First-principles data

r2SCAN+rVV10 run on KZr2SbTe2 (P-3m1) finished: net magnetization = 0.00 μB/atom
r2SCAN run on NaS4Ti (C2/c, No. 15) finished: net magnetization = 0.00 μB/atom
r2SCAN+rVV10 run on HgMg30Se31Zn (Pm, No. 6) finished: net magnetization = 0.00 μB/atom
HSE06+D3 run on tellurium disulfide (TeS2) (R-3m, No. 166) finished: net magnetization = 0.00 μB/atom
r2SCAN run on CoCrO4Sc (P4122, No. 91) finished: net magnetization = 0.00 μB/atom
r2SCAN run on CoCsP2Se2Zr3 (P3m1, No. 156) (remark: the magnetic order is undecided) finished: net magnetization = 0.00 μB/atom
r2SCAN run on Sm4LuAg8In3 (Pm-3m) (remark: 4f moments left out) finished: net magnetization = 0.00 μB/atom
r2SCAN+rVV10 run on AsClLa4O8Si2 (P21/m, No. 11) finished: net magnetization = 0.00 μB/atom